When anatase HfO2 (I41/amd) is calculated with HSE06@PBE, the calculated band gap Eg is 6.28 eV. In the lab, HfO2 (phase not stated) shows a band gap of 5.9 eV. We ran HSE06 on Si4CGe3 (11-20) (P3m1) (slab thickness = 3.7 Å) and found that its calculated band gap Eg is 1.16 eV. We ran LDA on the (11-20) surface of SnGeSeTe (R3m) (10.5 Å film) and found that its calculated band gap Eg is 0.54 eV. We ran SCAN on HfBi2Sb (Cmc21) and found that its calculated band gap Eg is 0.00 eV. We ran HSE06 on Mo4Rh5Zn (110) (P4/mmm) (slab thickness = 3.9 Å) and found that its calculated band gap Eg is 0.00 eV. When the (100) surface of Sc5Fe (C2/m) (10.2 Å film) is calculated with HSE06, the calculated band gap Eg is 0.00 eV. We ran r2SCAN on Y4Ni3Ga (Pmm2) and found that its calculated band gap Eg is 0.00 eV. When Mg2YPd4Al (11-20) (R-3m) (slab thickness = 11.3 Å) is calculated with HSE06, the calculated band gap Eg is 0.00 eV. We ran r2SCAN on ZrCu2Ga (110) (Fm-3m) (slab thickness = 6.5 Å) and found that its calculated band gap Eg is 0.00 eV. When InAlTe3 (Cc) is calculated with HSE06, the calculated band gap Eg is 1.62 eV. We ran HSE06 on the (100) surface of CoAu3Cu2Sn6 (C2/m) (19.4 Å film) and found that its calculated band gap Eg is 0.00 eV. We ran vdW-DF-cx on strontium dioxide (Pnma) and found that its calculated band gap Eg is 2.68 eV. When a (001) thin film of Fe4Zn3 (roughly 10 Å in thickness, a {100} face of the cubic parent, outermost zinc substituted with silver) is calculated with HSE06, the calculated band gap Eg is 0.00 eV. We ran HSE12s on Ru2CuAl3 (100) (P4/nmm) (slab thickness = 10.6 Å) and found that its calculated band gap Eg is 0.00 eV. We ran PBEsol on Mn2Rh4AlSi (P4/mmm) and found that its calculated band gap Eg is 0.00 eV. We ran DD-r²SCANH+SOC on Lu5Sc3C6 (P1) and found that its calculated band gap Eg is 1.08 eV. We ran HSE06 on RuCo4Ni (110) (Amm2) (slab thickness = 4.3 Å) and found that its calculated band gap Eg is 0.00 eV. We ran HSE06 on Ga2Al3InN6 (P1) and found that its calculated band gap Eg is 3.44 eV. We ran HSE06 on Sc2PdGa3 (10-10) (P63/mmc) (slab thickness = 4.6 Å) and found that its calculated band gap Eg is 0.00 eV. When CoCu4Al5 (010) (C2/m) (slab thickness = 8.0 Å) is calculated with LDA, the calculated band gap Eg is 0.00 eV. We ran HSE06 on Rh7Co2 (0001) (P-31m) (slab thickness = 12.8 Å) (remark: not the ground state) and found that its calculated band gap Eg is 0.00 eV. When a (010) film of Ga3PAs2 (about 10 Å thick ({10-10} on the underlying hexagonal axes), with Bi for the outermost As) is calculated with TASK, the calculated band gap Eg is 0.00 eV. When a (111) film of PdIn2 (about 7 Å thick, with Zn for the outermost In) is calculated with HSE06, the calculated band gap Eg is 0.00 eV. When Rb4SSe (P4/mmm) is calculated with PBEsol, the calculated band gap Eg is 1.88 eV.